Relaxed structures from a DFT study of W substituting for Si at the coincidence interface of Si-terminated CoSi2(111) with N-terminated WC-type TaN(0001)

They can include metastable forms and reference structures, such as a clean host or a free molecule. Learned potentials proposed many of the starting structures, and made any amorphous part.

A periodic cell (Co35N48Si69Ta36W), relaxed in r2SCAN with the first 45 atoms held:
189
Lattice="9.3964 3.255 0 -7.5171 6.51 0 -0.7754 0.2275 25.0582" pbc="T T T"
Ta 1.243 6.477 20.294
Ta -1.62 7.061 20.345
Ta -4.402 7.584 20.32
Ta 0.317 9.251 20.282
Ta 0.34 1.654 20.4
Ta -2.516 2.176 20.389
Ta 5.021 3.206 20.403
Ta 2.19 3.766 20.399
Ta -0.641 4.386 20.411
Ta -3.502 4.877 20.402
Ta -6.312 5.417 20.385
Ta 4.037 5.917 20.4
N -1.221 1.073 21.616
N 5.325 4.849 21.649
N 1.466 8.096 21.562
N -2.223 3.815 21.657
N -5.101 4.271 21.656
N -0.349 6.086 21.668
N -5.903 7.038 21.727
N -1.121 8.677 21.718
N 3.455 2.626 21.77
N 0.604 3.313 21.799
N 2.375 5.402 21.755
N -3.159 6.54 21.75
Si 0.085 7.573 22.545
Si -4.241 7.507 22.83
Si 1.646 4.193 22.98
Si -0.588 0.895 23.198
Si -2.207 4.074 23.346
Si 5.314 4.475 23.313
Si 3.679 7.435 23.266
Co -2.213 6.383 23.612
Co -6.064 6.495 23.664
Co 6.92 2.899 23.793
Co 3.489 3.047 23.754
Co 1.75 6.306 23.801
Co -0.223 3.015 23.899
Co -4.011 3.235 24.411
Si -0.274 5.268 24.539
Si -4.089 5.486 24.519
Si 1.522 8.485 24.531
Si -2.158 1.924 24.7
Si 1.625 2.029 24.684
Si 3.479 5.184 24.723
Si -2.314 8.387 24.719
Si -1.393 6.022 0.984
Si 2.333 6.042 1.031
Si -5.222 6.061 0.989
Si 0.398 9.248 1.046
Si 0.461 2.772 1.107
Si 4.194 2.783 1.093
Si 6.046 5.92 1.454
Co -3.306 4.907 1.691
Co 0.447 4.953 1.779
Co 2.313 8.217 1.761
Co -1.421 1.631 1.896
Co 2.336 1.666 1.866
Co 4.142 4.909 1.937
Co -1.474 8.156 1.868
Si 0.464 0.586 2.648
Si -1.409 3.855 2.618
Si -3.335 7.059 2.621
Si 0.445 7.112 2.573
Si 4.16 7.139 2.619
Si 2.272 3.831 2.663
Si 6.06 3.782 2.702
Si -3.326 4.912 4.077
Si 0.428 4.916 4.11
Si 2.318 8.204 4.107
Si -1.468 1.634 4.194
Si 2.291 1.668 4.165
Si 4.153 4.912 4.216
Si -1.475 8.178 4.166
Co 0.451 7.105 4.843
Co -1.453 3.806 4.899
Co -3.365 7.076 4.906
Co 4.198 7.119 4.9
Co 0.424 0.59 4.963
Co 2.268 3.819 4.967
Co 6.026 3.83 4.989
Si -1.438 6.01 5.526
Si 2.31 6.022 5.649
Si 4.152 2.744 5.741
Si -5.24 6.007 5.731
Si 6.049 6.001 5.724
Si 0.412 9.261 5.674
Si 0.412 2.736 5.77
Si 0.459 7.14 7.121
Si -1.452 3.775 7.167
Si 2.282 3.796 7.243
Si 4.15 7.08 7.178
Si -3.421 7.153 7.178
Si 0.388 0.59 7.256
Si 6.003 3.836 7.273
Co -1.454 6.067 7.754
Co 2.327 6 7.949
Co 0.388 9.253 7.98
Co 4.107 2.732 8.117
Co -3.366 2.771 8.098
Co -5.282 5.992 8.113
Co 0.386 2.748 8.207
Si -3.28 4.993 8.315
Si 0.396 5.015 8.431
Si -1.511 8.142 8.745
Si -1.503 1.598 8.845
Si 4.127 4.889 8.835
Si 2.208 8.107 8.809
Si 2.276 1.621 8.925
Si -1.562 5.895 10.034
Si 2.2 5.85 10.222
Si 0.296 9.134 10.198
Si 6.025 5.713 10.34
Si 4.082 2.656 10.434
Co -3.507 4.722 10.415
Si -5.494 5.935 10.374
Si 0.401 2.309 10.499
Co 0.232 4.517 10.536
Co -1.49 8.002 11.065
Co -1.548 1.384 11.198
Co 4.091 4.924 11.214
Co 1.947 7.922 11.17
Co 2.328 1.414 11.493
Si -1.729 3.751 11.551
Si -3.314 6.647 11.587
Si 4.149 7.145 11.626
Si 0.151 6.461 11.663
Si 5.96 3.639 11.979
W 2.012 3.834 11.996
Si -7.451 6.614 12.269
N -1.292 8.751 13.105
N -1.202 1.053 13.161
N -2.124 3.813 13.234
N 5.289 4.77 13.171
N -6.044 7.082 13.188
N 1.606 8.252 13.154
N 3.276 2.707 13.265
N -5.028 4.291 13.277
N 2.461 5.312 13.31
N -0.282 6.021 13.271
N -3.151 6.474 13.277
N 0.669 3.294 13.37
Ta -2.513 2.155 14.491
Ta 4.942 3.205 14.546
Ta -3.449 4.856 14.527
Ta 4.072 5.917 14.539
Ta 1.281 6.551 14.526
Ta -1.58 7.077 14.509
Ta -4.43 7.571 14.534
Ta 0.282 9.216 14.514
Ta 0.289 1.667 14.598
Ta -0.63 4.372 14.561
Ta -6.248 5.412 14.559
Ta 2.175 3.782 14.688
N -1.28 1.09 16.014
N -2.204 3.786 16.009
N -5.019 4.315 16.018
N 5.312 4.862 16.011
N -0.318 5.984 16.006
N -3.149 6.498 16.001
N -5.973 7.052 16.034
N 1.56 8.144 16.009
N -1.275 8.677 16.004
N 3.429 2.683 16.066
N 0.598 3.26 16.088
N 2.507 5.435 16.058
Ta 1.239 6.51 17.439
Ta -1.587 7.048 17.434
Ta 0.296 9.225 17.426
Ta 0.292 1.628 17.482
Ta -2.523 2.17 17.455
Ta 4.999 3.248 17.464
Ta 2.178 3.792 17.51
Ta -0.651 4.343 17.476
Ta -3.463 4.87 17.457
Ta -6.277 5.416 17.454
Ta 4.064 5.957 17.472
Ta -4.402 7.579 17.454
N 1.552 8.135 18.846
N -1.261 1.104 18.883
N 3.443 2.703 18.906
N 0.606 3.268 18.928
N -2.215 3.806 18.918
N -5.041 4.327 18.91
N 5.314 4.865 18.914
N 2.495 5.408 18.896
N -0.341 5.975 18.871
N -3.155 6.492 18.882
N -5.977 7.042 18.898
N -1.267 8.673 18.866

A periodic cell (Co35N48Si69Ta36W), relaxed in r2SCAN with the first 45 atoms held:
189
Lattice="9.3964 3.255 0 -7.5171 6.51 0 -0.7754 0.2275 25.0582" pbc="T T T"
Ta 1.243 6.477 20.294
Ta -1.62 7.061 20.345
Ta -4.402 7.584 20.32
Ta 0.317 9.251 20.282
Ta 0.34 1.654 20.4
Ta -2.516 2.176 20.389
Ta 5.021 3.206 20.403
Ta 2.19 3.766 20.399
Ta -0.641 4.386 20.411
Ta -3.502 4.877 20.402
Ta -6.312 5.417 20.385
Ta 4.037 5.917 20.4
N -1.221 1.073 21.616
N 5.325 4.849 21.649
N 1.466 8.096 21.562
N -2.223 3.815 21.657
N -5.101 4.271 21.656
N -0.349 6.086 21.668
N -5.903 7.038 21.727
N -1.121 8.677 21.718
N 3.455 2.626 21.77
N 0.604 3.313 21.799
N 2.375 5.402 21.755
N -3.159 6.54 21.75
Si 0.085 7.573 22.545
Si -4.241 7.507 22.83
Si 1.646 4.193 22.98
Si -0.588 0.895 23.198
Si -2.207 4.074 23.346
Si 5.314 4.475 23.313
Si 3.679 7.435 23.266
Co -2.213 6.383 23.612
Co -6.064 6.495 23.664
Co 6.92 2.899 23.793
Co 3.489 3.047 23.754
Co 1.75 6.306 23.801
Co -0.223 3.015 23.899
Co -4.011 3.235 24.411
Si -0.274 5.268 24.539
Si -4.089 5.486 24.519
Si 1.522 8.485 24.531
Si -2.158 1.924 24.7
Si 1.625 2.029 24.684
Si 3.479 5.184 24.723
Si -2.314 8.387 24.719
Si -1.394 6.018 0.985
Si 2.33 6.036 1.032
Si -5.222 6.056 0.99
Si 0.397 9.245 1.048
Si 0.459 2.766 1.109
Si 4.193 2.779 1.094
Si 6.044 5.915 1.455
Co -3.305 4.903 1.694
Co 0.444 4.946 1.782
Co 2.311 8.211 1.761
Co -1.422 1.627 1.899
Co 2.334 1.659 1.865
Co 4.139 4.904 1.937
Co -1.476 8.152 1.87
Si -1.412 3.847 2.629
Si -3.336 7.053 2.625
Si 0.442 7.105 2.575
Si 4.158 7.134 2.62
Si 0.462 0.578 2.65
Si 2.271 3.822 2.664
Si 6.057 3.777 2.703
Si -3.329 4.901 4.083
Si 0.422 4.899 4.115
Si 2.312 8.193 4.106
Si -1.469 1.62 4.197
Si 2.29 1.652 4.162
Si 4.146 4.902 4.216
Si -1.477 8.168 4.169
Co 0.447 7.088 4.845
Co -1.458 3.789 4.919
Co -3.368 7.066 4.913
Co 4.188 7.114 4.9
Co 0.423 0.575 4.968
Co 2.264 3.797 4.969
Co 6.021 3.824 4.989
Si -1.441 6 5.534
Si 2.304 6.002 5.644
Si 4.152 2.73 5.747
Si -5.24 5.997 5.742
Si 6.034 5.991 5.734
Si 0.406 9.245 5.676
Si 0.409 2.715 5.778
Si 0.461 7.109 7.127
Si -1.461 3.734 7.191
Si 2.277 3.753 7.241
Si -3.403 7.135 7.185
Si 4.127 7.077 7.173
Si 0.389 0.565 7.265
Si 6.002 3.82 7.272
Co -1.442 6.029 7.765
Co 2.331 5.947 7.938
Co 0.387 9.238 7.973
Co 4.121 2.716 8.136
Co -5.274 5.972 8.138
Co 5.971 6.011 8.119
Co 0.385 2.704 8.232
Si -3.271 4.973 8.314
Si 0.397 4.965 8.458
Si -1.493 8.109 8.745
Si -1.554 1.594 8.827
Si 2.202 8.058 8.784
Si 2.291 1.617 8.918
Si 4.1 4.847 8.884
Si -1.557 5.836 10.039
Si 2.178 5.753 10.223
Si 0.313 9.142 10.202
Si 4.12 2.627 10.432
Co -3.573 4.756 10.412
Si 5.899 5.738 10.375
Si -5.518 5.984 10.374
Si 0.404 2.276 10.496
Co 0.263 4.476 10.566
Co -1.463 7.956 11.048
Co -1.658 1.451 11.143
Co 1.955 7.806 11.11
Co 4.01 4.916 11.436
Co 2.386 1.504 11.544
Si -1.782 3.761 11.555
Si -3.29 6.655 11.591
Si 4.121 7.154 11.632
Si 0.154 6.407 11.655
Si 5.92 3.615 11.949
Si 1.846 3.826 12.162
W -7.405 6.66 12.252
N 1.606 8.161 13.123
N -1.281 8.76 13.095
N -1.294 1.152 13.168
N 3.258 2.706 13.241
N -2.154 3.829 13.244
N 5.268 4.774 13.151
N 2.462 5.246 13.198
N -5.027 4.312 13.278
N -0.29 6.002 13.265
N -3.141 6.476 13.283
N -5.881 7.134 13.255
N 0.654 3.296 13.374
Ta -2.536 2.172 14.499
Ta 4.945 3.216 14.532
Ta -3.456 4.864 14.533
Ta 4.053 5.914 14.513
Ta 1.278 6.525 14.502
Ta -1.57 7.081 14.508
Ta 0.285 9.225 14.495
Ta 0.295 1.673 14.599
Ta -0.629 4.365 14.561
Ta -6.252 5.404 14.558
Ta -4.395 7.599 14.559
Ta 2.174 3.781 14.693
N -1.278 1.091 16.015
N -2.208 3.79 16.012
N -5.025 4.317 16.011
N 5.301 4.867 16.006
N 2.506 5.434 16.042
N -0.316 5.983 16
N -3.137 6.5 16.009
N -5.975 7.055 16.044
N 1.561 8.145 15.995
N -1.27 8.683 15.991
N 3.435 2.693 16.067
N 0.6 3.261 16.089
Ta 1.239 6.512 17.43
Ta -1.582 7.05 17.433
Ta 0.296 9.227 17.42
Ta 0.292 1.63 17.483
Ta -2.525 2.172 17.456
Ta 5.001 3.252 17.461
Ta 2.18 3.795 17.506
Ta -0.653 4.345 17.476
Ta -3.462 4.872 17.46
Ta -6.277 5.418 17.453
Ta 4.062 5.96 17.465
Ta -4.4 7.581 17.46
N 1.551 8.135 18.842
N -1.261 1.104 18.882
N 3.445 2.705 18.906
N 0.607 3.269 18.927
N -2.215 3.807 18.918
N -5.042 4.327 18.908
N 5.314 4.867 18.912
N 2.495 5.411 18.893
N -0.339 5.977 18.87
N -3.153 6.493 18.883
N -5.977 7.042 18.898
N -1.265 8.675 18.864

A periodic cell (Co35N48Si69Ta36W), relaxed in r2SCAN with the first 45 atoms held:
189
Lattice="9.3964 3.255 0 -7.5171 6.51 0 -0.7754 0.2275 25.0582" pbc="T T T"
Ta 1.243 6.477 20.294
Ta -1.62 7.061 20.345
Ta -4.402 7.584 20.32
Ta 0.317 9.251 20.282
Ta 0.34 1.654 20.4
Ta -2.516 2.176 20.389
Ta 5.021 3.206 20.403
Ta 2.19 3.766 20.399
Ta -0.641 4.386 20.411
Ta -3.502 4.877 20.402
Ta -6.312 5.417 20.385
Ta 4.037 5.917 20.4
N -1.221 1.073 21.616
N 5.325 4.849 21.649
N 1.466 8.096 21.562
N -2.223 3.815 21.657
N -5.101 4.271 21.656
N -0.349 6.086 21.668
N -5.903 7.038 21.727
N -1.121 8.677 21.718
N 3.455 2.626 21.77
N 0.604 3.313 21.799
N 2.375 5.402 21.755
N -3.159 6.54 21.75
Si 0.085 7.573 22.545
Si -4.241 7.507 22.83
Si 1.646 4.193 22.98
Si -0.588 0.895 23.198
Si -2.207 4.074 23.346
Si 5.314 4.475 23.313
Si 3.679 7.435 23.266
Co -2.213 6.383 23.612
Co -6.064 6.495 23.664
Co 6.92 2.899 23.793
Co 3.489 3.047 23.754
Co 1.75 6.306 23.801
Co -0.223 3.015 23.899
Co -4.011 3.235 24.411
Si -0.274 5.268 24.539
Si -4.089 5.486 24.519
Si 1.522 8.485 24.531
Si -2.158 1.924 24.7
Si 1.625 2.029 24.684
Si 3.479 5.184 24.723
Si -2.314 8.387 24.719
Si -1.365 6.009 0.981
Si 2.363 6.03 1.032
Si -5.196 6.051 0.991
Si 0.43 9.235 1.044
Si 0.492 2.758 1.107
Si 4.224 2.774 1.092
Si 6.106 5.904 1.452
Co -3.272 4.89 1.687
Co 0.483 4.94 1.776
Co 2.345 8.201 1.76
Co -1.371 1.61 1.898
Co 2.374 1.655 1.86
Co 4.19 4.903 1.926
Co -1.438 8.14 1.865
Si 0.516 0.567 2.648
Si -1.361 3.838 2.613
Si 2.321 3.82 2.649
Si -3.294 7.04 2.615
Si 0.481 7.096 2.579
Si 4.204 7.126 2.616
Si 6.108 3.765 2.686
Si -3.256 4.882 4.073
Si 0.506 4.894 4.107
Si 2.385 8.177 4.104
Si -1.378 1.607 4.189
Si 2.373 1.647 4.156
Si 4.238 4.899 4.204
Si -1.398 8.145 4.162
Co -1.365 3.781 4.891
Co 2.366 3.806 4.949
Co -3.289 7.04 4.898
Co 0.527 7.073 4.856
Co 4.261 7.098 4.899
Co 0.52 0.556 4.958
Co 6.113 3.806 4.96
Si -1.36 5.978 5.543
Si -3.267 2.728 5.684
Si 0.52 2.709 5.732
Si 4.248 2.711 5.711
Si -5.146 5.972 5.749
Si 2.389 5.993 5.674
Si 0.499 9.231 5.658
Si 0.565 7.103 7.144
Si 0.529 0.536 7.235
Si -1.316 3.736 7.154
Si 2.423 3.788 7.217
Si 6.125 3.799 7.233
Si 4.232 7.042 7.179
Si -3.257 7.087 7.152
Co -1.313 5.998 7.789
Co -3.276 2.728 8.026
Co 2.414 5.965 7.999
Co 0.515 9.247 7.951
Co 0.572 2.698 8.138
Co 4.271 2.683 8.073
Co -5.145 5.933 8.174
Si -3.147 4.927 8.313
Si 0.522 4.926 8.532
Si -1.366 1.636 8.717
Si -1.349 8.107 8.708
Si 2.482 1.585 8.772
Si 4.228 4.838 8.818
Si 2.298 8.074 8.829
Si -1.465 5.839 10.03
Si 0.421 9.275 10.158
Si 2.283 5.75 10.296
Si 6.086 5.767 10.259
Si 0.834 2.217 10.391
Si 4.318 2.634 10.415
Co -3.533 4.809 10.411
Si -5.451 6 10.436
Co 0.261 4.327 10.654
Co -1.235 1.699 10.987
Co -1.254 7.967 11.019
Co 4.246 4.846 11.164
Co 1.914 7.888 11.172
Si -1.826 3.861 11.59
Si -3.165 6.694 11.564
Si 4.124 7.115 11.609
Co 2.527 1.478 11.651
Si 0.235 6.32 11.693
W 6.332 3.754 12.114
Si 2.011 3.879 12.209
Si -7.423 6.603 12.208
N -1.246 1.067 13.055
N -1.305 8.616 13.133
N 3.233 2.738 13.205
N 5.178 4.875 13.162
N -6.064 7.099 13.179
N 1.585 8.26 13.17
N 0.665 3.325 13.349
N -2.187 3.81 13.263
N -5.058 4.291 13.268
N 2.402 5.302 13.315
N -0.299 5.99 13.29
N -3.143 6.478 13.261
Ta -2.533 2.17 14.523
Ta 4.927 3.218 14.523
Ta -3.484 4.87 14.529
Ta 4.021 5.931 14.54
Ta 1.254 6.553 14.539
Ta -1.594 7.068 14.523
Ta -4.45 7.593 14.517
Ta 0.274 9.225 14.52
Ta 0.275 1.684 14.571
Ta -0.645 4.356 14.564
Ta -6.272 5.421 14.555
Ta 2.156 3.784 14.715
N -1.293 1.098 16.019
N -2.226 3.793 16.011
N -5.041 4.325 16.018
N 5.294 4.867 16.015
N -0.329 5.979 16.013
N -3.167 6.507 15.996
N -5.986 7.066 16.021
N 1.545 8.154 16.007
N -1.288 8.689 16.004
N 3.422 2.684 16.057
N 0.585 3.259 16.087
N 2.484 5.436 16.066
Ta 1.227 6.513 17.444
Ta -1.597 7.052 17.437
Ta 0.287 9.23 17.428
Ta 0.281 1.631 17.478
Ta -2.536 2.175 17.461
Ta 4.989 3.252 17.462
Ta 2.168 3.794 17.512
Ta -0.663 4.345 17.48
Ta -3.477 4.876 17.459
Ta -6.288 5.424 17.453
Ta 4.053 5.962 17.474
Ta -4.412 7.583 17.451
N 1.546 8.138 18.845
N -1.266 1.106 18.883
N 3.439 2.704 18.905
N 0.6 3.268 18.928
N -2.222 3.808 18.919
N -5.048 4.33 18.91
N 5.308 4.866 18.914
N 2.49 5.41 18.897
N -0.347 5.977 18.873
N -3.161 6.495 18.881
N -5.982 7.045 18.897
N -1.273 8.677 18.866

A periodic cell (Co35N48Si69Ta36W), relaxed in r2SCAN with the first 45 atoms held:
189
Lattice="9.3964 3.255 0 -7.5171 6.51 0 -0.7754 0.2275 25.0582" pbc="T T T"
Ta 1.243 6.477 20.294
Ta -1.62 7.061 20.345
Ta -4.402 7.584 20.32
Ta 0.317 9.251 20.282
Ta 0.34 1.654 20.4
Ta -2.516 2.176 20.389
Ta 5.021 3.206 20.403
Ta 2.19 3.766 20.399
Ta -0.641 4.386 20.411
Ta -3.502 4.877 20.402
Ta -6.312 5.417 20.385
Ta 4.037 5.917 20.4
N -1.221 1.073 21.616
N 5.325 4.849 21.649
N 1.466 8.096 21.562
N -2.223 3.815 21.657
N -5.101 4.271 21.656
N -0.349 6.086 21.668
N -5.903 7.038 21.727
N -1.121 8.677 21.718
N 3.455 2.626 21.77
N 0.604 3.313 21.799
N 2.375 5.402 21.755
N -3.159 6.54 21.75
Si 0.085 7.573 22.545
Si -4.241 7.507 22.83
Si 1.646 4.193 22.98
Si -0.588 0.895 23.198
Si -2.207 4.074 23.346
Si 5.314 4.475 23.313
Si 3.679 7.435 23.266
Co -2.213 6.383 23.612
Co -6.064 6.495 23.664
Co 6.92 2.899 23.793
Co 3.489 3.047 23.754
Co 1.75 6.306 23.801
Co -0.223 3.015 23.899
Co -4.011 3.235 24.411
Si -0.274 5.268 24.539
Si -4.089 5.486 24.519
Si 1.522 8.485 24.531
Si -2.158 1.924 24.7
Si 1.625 2.029 24.684
Si 3.479 5.184 24.723
Si -2.314 8.387 24.719
Si 7.915 2.776 1.049
Si -5.222 6.096 0.994
Si -1.395 6.055 0.991
Si 2.331 6.082 1.033
Si 0.458 2.815 1.105
Si 4.194 2.818 1.095
Si 6.042 5.978 1.463
Co -3.308 4.96 1.71
Co 0.445 4.997 1.785
Co 2.31 8.261 1.769
Co -1.427 1.682 1.892
Co 2.333 1.71 1.868
Co 4.143 4.954 1.937
Co -1.471 8.202 1.872
Si -1.411 3.906 2.634
Si -3.334 7.119 2.624
Si 0.445 7.159 2.585
Si 4.157 7.191 2.632
Si 0.461 0.642 2.653
Si 6.06 3.838 2.704
Si 2.271 3.884 2.664
Si -3.327 5.001 4.093
Si 0.424 5.001 4.116
Si 2.317 8.291 4.118
Si -1.466 1.724 4.191
Si 2.293 1.76 4.168
Si 4.15 5.013 4.219
Si -1.462 8.272 4.175
Co -1.458 3.89 4.921
Co -3.351 7.183 4.906
Co 0.454 7.194 4.862
Co 4.196 7.219 4.915
Co 0.425 0.689 4.973
Co 2.264 3.918 4.968
Co 6.028 3.937 4.993
Si -1.437 6.098 5.53
Si 4.152 2.858 5.739
Si -5.228 6.121 5.729
Si 2.311 6.116 5.681
Si 0.414 9.363 5.68
Si 0.413 2.841 5.779
Si -3.356 2.851 5.756
Si 0.479 7.268 7.149
Si -1.453 3.893 7.195
Si 2.276 3.95 7.24
Si 4.144 7.234 7.187
Si -3.4 7.3 7.181
Si 0.395 0.724 7.276
Si 6.004 3.982 7.278
Co -1.437 6.192 7.754
Co 2.338 6.143 7.997
Co 0.388 9.396 7.984
Co 4.104 2.897 8.112
Co -5.245 6.155 8.095
Co -3.413 2.907 8.155
Co 0.398 2.894 8.231
Si -3.262 5.14 8.319
Si 0.395 5.149 8.496
Si -1.508 8.281 8.712
Si 2.252 8.289 8.795
Si -1.522 1.747 8.851
Si 2.282 1.79 8.95
Si 4.096 5.019 8.907
Si -1.56 6.038 10.046
Si 0.319 9.25 10.226
Si 2.233 6.064 10.287
Si 4.093 2.882 10.394
Co -3.501 4.838 10.407
Si 5.934 5.838 10.409
Si -5.401 6.184 10.364
Si 0.375 2.606 10.51
Co 0.284 4.882 10.666
Co -1.577 8.133 11.013
Co 2.173 8.254 11.129
Co -1.586 1.564 11.162
Co 2.468 1.76 11.507
Co 4.01 5.042 11.484
Si -1.728 3.888 11.561
Si -3.308 6.751 11.612
Si 4.191 7.301 11.61
Si 6.022 3.701 11.949
W 0.236 6.941 11.856
Si 0.255 0.554 11.997
Si 1.759 3.945 12.141
N -1.269 8.719 13.042
N -1.171 1.033 13.127
N 5.287 4.756 13.147
N 1.542 8.044 13.107
N -2.131 3.829 13.249
N 2.496 5.237 13.182
N -6.045 7.089 13.228
N 3.291 2.654 13.268
N -5.006 4.296 13.281
N -3.149 6.464 13.289
N 0.652 3.291 13.371
N -0.326 5.927 13.353
Ta -2.503 2.142 14.481
Ta 4.951 3.189 14.526
Ta -3.456 4.843 14.538
Ta -6.289 5.387 14.508
Ta 4.072 5.89 14.508
Ta 1.275 6.477 14.543
Ta -1.593 7.058 14.548
Ta -4.427 7.568 14.534
Ta 0.3 9.191 14.47
Ta 0.289 1.642 14.597
Ta -0.63 4.329 14.607
Ta 2.189 3.756 14.681
N -1.283 1.069 16
N -2.213 3.766 16.021
N -5.033 4.304 15.996
N 5.31 4.851 15.998
N 2.514 5.41 16.046
N -0.326 5.958 16.043
N -3.149 6.484 16.013
N -5.98 7.03 16.024
N 1.556 8.118 15.986
N -1.27 8.664 15.999
N 3.435 2.668 16.057
N 0.606 3.239 16.095
Ta -6.281 5.403 17.439
Ta 1.24 6.496 17.443
Ta -1.587 7.037 17.445
Ta 0.296 9.211 17.414
Ta 0.291 1.612 17.478
Ta -2.526 2.155 17.451
Ta 5.002 3.238 17.457
Ta 2.181 3.779 17.503
Ta -0.653 4.327 17.49
Ta -3.469 4.857 17.46
Ta 4.064 5.947 17.461
Ta -4.405 7.566 17.453
N 1.552 8.128 18.842
N -1.262 1.095 18.879
N 3.445 2.697 18.904
N 0.609 3.259 18.928
N -2.218 3.798 18.92
N -5.045 4.32 18.907
N 5.314 4.859 18.911
N 2.497 5.401 18.894
N -0.341 5.968 18.877
N -3.157 6.485 18.884
N -5.978 7.033 18.896
N -1.265 8.669 18.865

A periodic cell (Co35N48Si69Ta36W), relaxed in r2SCAN with the first 45 atoms held:
189
Lattice="9.3964 3.255 0 -7.5171 6.51 0 -0.7754 0.2275 25.0582" pbc="T T T"
Ta 1.243 6.477 20.294
Ta -1.62 7.061 20.345
Ta -4.402 7.584 20.32
Ta 0.317 9.251 20.282
Ta 0.34 1.654 20.4
Ta -2.516 2.176 20.389
Ta 5.021 3.206 20.403
Ta 2.19 3.766 20.399
Ta -0.641 4.386 20.411
Ta -3.502 4.877 20.402
Ta -6.312 5.417 20.385
Ta 4.037 5.917 20.4
N -1.221 1.073 21.616
N 5.325 4.849 21.649
N 1.466 8.096 21.562
N -2.223 3.815 21.657
N -5.101 4.271 21.656
N -0.349 6.086 21.668
N -5.903 7.038 21.727
N -1.121 8.677 21.718
N 3.455 2.626 21.77
N 0.604 3.313 21.799
N 2.375 5.402 21.755
N -3.159 6.54 21.75
Si 0.085 7.573 22.545
Si -4.241 7.507 22.83
Si 1.646 4.193 22.98
Si -0.588 0.895 23.198
Si -2.207 4.074 23.346
Si 5.314 4.475 23.313
Si 3.679 7.435 23.266
Co -2.213 6.383 23.612
Co -6.064 6.495 23.664
Co 6.92 2.899 23.793
Co 3.489 3.047 23.754
Co 1.75 6.306 23.801
Co -0.223 3.015 23.899
Co -4.011 3.235 24.411
Si -0.274 5.268 24.539
Si -4.089 5.486 24.519
Si 1.522 8.485 24.531
Si -2.158 1.924 24.7
Si 1.625 2.029 24.684
Si 3.479 5.184 24.723
Si -2.314 8.387 24.719
Si -5.268 6.016 0.985
Si -1.435 5.986 0.981
Si 2.283 5.996 1.027
Si 0.42 2.723 1.112
Si 4.15 2.741 1.094
Si 0.344 9.21 1.051
Si 5.97 5.861 1.445
Co -3.355 4.854 1.68
Co 0.393 4.905 1.777
Co 2.249 8.168 1.752
Co -1.485 1.593 1.894
Co 2.286 1.606 1.868
Co 4.072 4.855 1.937
Co -1.538 8.103 1.875
Si 0.391 0.523 2.634
Si -1.476 3.804 2.608
Si -3.403 6.987 2.639
Si 0.374 7.052 2.572
Si 4.09 7.091 2.579
Si 5.987 3.719 2.698
Si 2.201 3.763 2.664
Si -3.437 4.812 4.074
Si 0.308 4.806 4.112
Si 2.182 8.088 4.096
Si -1.6 1.523 4.198
Si 2.173 1.538 4.168
Si 4.028 4.763 4.21
Si -1.611 8.048 4.171
Co 0.292 6.981 4.848
Co 4.07 6.982 4.842
Co 0.281 0.464 4.941
Co -1.572 3.708 4.893
Co -3.494 6.951 4.945
Co 2.141 3.676 4.959
Co 5.889 3.685 4.979
Si -1.596 5.876 5.626
Si 2.168 5.903 5.564
Si -5.38 5.864 5.69
Si 5.927 5.885 5.653
Si 0.275 9.123 5.676
Si 0.259 2.6 5.761
Si 4.004 2.585 5.775
Si 0.176 6.948 7.125
Si 4.008 6.911 7.121
Si 0.198 0.412 7.241
Si -1.658 3.631 7.184
Si 2.085 3.609 7.218
Si 5.832 3.601 7.248
Si -3.609 6.923 7.251
Co 2.074 5.853 7.81
Co -1.714 5.837 7.922
Co -5.489 5.756 8.004
Co 5.888 5.787 7.962
Co 0.18 9.06 7.983
Co 0.22 2.567 8.166
Co 3.904 2.565 8.204
Si 0.189 4.804 8.47
Si 3.951 4.811 8.512
Si -3.579 4.69 8.656
Si -1.699 1.423 8.831
Si -1.685 7.935 8.809
Si 2.01 7.924 8.751
Si 2.056 1.334 8.882
Si 1.971 5.672 10.069
Si -1.721 5.609 10.182
Si 0.144 8.976 10.212
Si -5.589 5.432 10.293
Si 5.754 5.551 10.273
Si 0.193 2.104 10.403
Si 3.925 2.142 10.444
Co 0.202 4.33 10.589
Co 3.761 4.351 10.656
Co -3.638 4.472 10.874
Co 1.833 7.716 11.148
Co 1.992 0.997 11.211
Co 7.655 4.481 11.2
Co -1.56 7.8 11.161
Si -1.724 3.488 11.586
Si 0.099 6.308 11.632
Si -3.502 6.557 11.63
W 3.679 6.358 11.93
Si 2.132 3.125 12.045
Si 5.652 3.635 11.973
Si -7.456 6.561 12.194
N -1.17 1.033 13.132
N 1.647 8.259 13.116
N -1.322 8.78 13.117
N 0.777 3.307 13.231
N -2.098 3.785 13.244
N -5.998 7.062 13.158
N 3.368 2.786 13.313
N -4.921 4.302 13.266
N 5.339 4.862 13.267
N 2.6 5.479 13.329
N -0.224 6.014 13.279
N -3.153 6.528 13.288
Ta 0.334 1.683 14.529
Ta -2.458 2.168 14.517
Ta -0.565 4.377 14.518
Ta -3.397 4.881 14.539
Ta -6.207 5.438 14.538
Ta 1.303 6.589 14.546
Ta -1.551 7.103 14.495
Ta -4.399 7.618 14.541
Ta 0.303 9.233 14.498
Ta 4.977 3.256 14.583
Ta 2.216 3.877 14.646
Ta 4.14 5.972 14.634
N -1.241 1.104 16.004
N 0.637 3.283 16.046
N -2.166 3.803 16.008
N -4.979 4.359 16.048
N -0.295 5.997 15.995
N -3.122 6.528 16
N -5.948 7.074 16.017
N 1.585 8.172 16.006
N -1.254 8.694 16.003
N 3.443 2.725 16.062
N 5.355 4.883 16.057
N 2.528 5.469 16.073
Ta 1.255 6.529 17.442
Ta -1.567 7.061 17.43
Ta -4.386 7.599 17.45
Ta 0.317 9.241 17.422
Ta 0.315 1.645 17.46
Ta -2.494 2.186 17.465
Ta 5.017 3.263 17.477
Ta 2.194 3.81 17.495
Ta -0.626 4.356 17.461
Ta -3.437 4.889 17.464
Ta -6.259 5.439 17.454
Ta 4.085 5.978 17.502
N 1.564 8.146 18.845
N -1.242 1.111 18.88
N 3.449 2.713 18.906
N 0.619 3.274 18.919
N -2.198 3.816 18.918
N -5.031 4.342 18.916
N 5.329 4.873 18.922
N 2.502 5.417 18.898
N -0.332 5.982 18.867
N -3.145 6.504 18.88
N -5.968 7.055 18.894
N -1.256 8.68 18.867
